DFT results

Q: What does HSE06 give for rhombohedral CoGaLa$_2$O$_6$ (R$\bar{3}$)?
A: The calculated direct band gap is 3.722 eV.